| compound | system | functional | only stable charge state [e] |
|---|---|---|---|
| hexagonal cadmium selenide | calcium on the cadmium site | r²SCAN+rVV10 with HSE06 band edges | 0.00 |